First-principles data

LDA run on intermetallic MoRu₂IrAl₂ (space group I4mm, #107) finished: density of states within about 0.4 eV of the Fermi level = 0.484 states/eV per atom
LDA run on intermetallic Cr₂Ru₅Ir (space group I4/mmm, #139) (remark: not the ground state; doubtful) finished: density of states within about 0.4 eV of the Fermi level = 1.147 states/eV per atom
r2SCAN run on CoRh₃O₈ (cobalt rhodium oxide) (space group R3̄m, #166) finished: density of states within about 0.4 eV of the Fermi level = 0.705 states/eV per atom, spin polarisation near the Fermi level = -26.40 %, largest spin moment on one atom = 0.501 μB
PBEsol run on AlTlBiAsTe4 (space group P2/m) finished: density of states within about 0.4 eV of the Fermi level = 0.307 states/eV per atom, shear modulus (Hill average) = 25.48 GPa, Young's modulus (Hill average) = 63.61 GPa, highest zone-centre vibration of the computed cell = 152.8 cm⁻¹, Poisson's ratio (Hill average) = 0.248, longitudinal speed of sound in a polycrystal = 3.236 km/s
PBEsol run on ScZrTi₂Sb₂ (scandium zirconium titanium antimonide) (space group I4mm, #107) finished: density of states within about 0.4 eV of the Fermi level = 0.853 states/eV per atom, highest zone-centre vibration of the computed cell = 294.1 cm⁻¹
optB88-vdW run on MnW3B8 (space group Fmmm) (remark: not the ground state) finished: density of states within about 0.4 eV of the Fermi level = 0.468 states/eV per atom, spin polarisation near the Fermi level = 8.21 %, largest spin moment on one atom = 3.019 μB
MVS run on HfV₂PtS₈ (hafnium vanadium platinum sulfide) (space group C2/m, #12), at the lattice parameters of HfSn₂PtS₈ finished: density of states within about 0.4 eV of the Fermi level = 0.479 states/eV per atom, spin polarisation near the Fermi level = 85.72 %, largest spin moment on one atom = 1.182 μB
HSE06 run on Y₄Co₂Pt₂BC (space group I4/mmm, #139) finished: density of states within about 0.4 eV of the Fermi level = 0.395 states/eV per atom, highest zone-centre vibration of the computed cell = 823.0 cm⁻¹
WC run on Ta₂WN₃ (tantalum tungsten nitride) (space group R32, #155) finished: density of states within about 0.4 eV of the Fermi level = 0.349 states/eV per atom
r2SCAN run on MgCu₄P₂ (magnesium copper phosphide) (space group P4₂/mnm, #136), (001) in-plane biaxial strain of -1.6% finished: density of states within about 0.4 eV of the Fermi level = 0.131 states/eV per atom, energy relative to the unstrained cell = 3.731 meV/atom, mean in-plane stress, positive in tension = -2.969 GPa
rVV10+SOC run on Sn₃VS₇Te (space group P3m1, #156) finished: density of states within about 0.4 eV of the Fermi level = 0.269 states/eV per atom, largest spin moment on one atom = 1.356 μB, largest orbital moment on one atom, in size = 0.025 μB
PBEsol run on Pd2Ni4ZnCd5 (space group I4/mmm), at 3 GPa finished: density of states within about 0.4 eV of the Fermi level = 0.404 states/eV per atom
HSE06 run on Y₄Fe₄B₃C (space group I4mm, #107) finished: density of states within about 0.4 eV of the Fermi level = 0.465 states/eV per atom, spin polarisation near the Fermi level = -2.87 %, largest spin moment on one atom = 2.399 μB, energy of mixing from YFeB and YFeC in the P4/nmm structure = -28.58 meV/atom
LDA run on Sr₃Hg₂Mg₂P₄ (strontium mercury magnesium phosphide) (space group P3̄m1, #164) finished: density of states within about 0.4 eV of the Fermi level = 0.322 states/eV per atom
r2SCAN run on TiAlNb₂O₈ (titanium aluminum niobium oxide) (space group C222, #21) finished: density of states within about 0.4 eV of the Fermi level = 0.510 states/eV per atom, highest zone-centre vibration of the computed cell = 792.1 cm⁻¹, energy of mixing from TiNbO4 and AlNbO4 in the I-4m2 structure = -8.202 meV/atom
r2SCAN run on BaCu₂VS₄ (barium copper vanadium sulfide) (space group I222, #23) finished: density of states within about 0.4 eV of the Fermi level = 0.224 states/eV per atom, spin polarisation near the Fermi level = 86.41 %, highest zone-centre vibration of the computed cell = 427.3 cm⁻¹, largest spin moment on one atom = 1.011 μB
HSEsol run on MoS3 (space group Imma) finished: density of states within about 0.4 eV of the Fermi level = 0.489 states/eV per atom, highest zone-centre vibration of the computed cell = 482.6 cm⁻¹
LDA run on intermetallic Ni₅AuSn₆ (space group R3̄, #148), (0001) in-plane biaxial strain of -2.25% finished: density of states within about 0.4 eV of the Fermi level = 0.483 states/eV per atom
r2SCAN+rVV10+SOC run on intermetallic HfTi₂V₆Mn₃ (space group Immm, #71), (001) in-plane biaxial strain of -3.6% finished: density of states within about 0.4 eV of the Fermi level = 0.958 states/eV per atom
r2SCAN run on In₅B₂Sb₃As₄ (space group R3m, #160) finished: density of states within about 0.4 eV of the Fermi level = 0.083 states/eV per atom
HSE06 run on intermetallic Ti₃Nb₂AlRu₆ (space group C2/m, #12) finished: density of states within about 0.4 eV of the Fermi level = 0.223 states/eV per atom, highest zone-centre vibration of the computed cell = 334.3 cm⁻¹, energy of mixing from TiNbRu2 and TiAlRu2 in the P4/mmm structure = -96.47 meV/atom
LDA run on NaCl-type InTe finished: density of states within about 0.4 eV of the Fermi level = 0.391 states/eV per atom
rev-vdW-DF2 run on MnReIr10 (space group C2/m) finished: density of states within about 0.4 eV of the Fermi level = 0.880 states/eV per atom, spin polarisation near the Fermi level = 13.50 %, largest spin moment on one atom = 2.502 μB
LDA run on intermetallic Nb₂IrAl₃ (space group P6₃/mmc, #194) finished: density of states within about 0.4 eV of the Fermi level = 0.514 states/eV per atom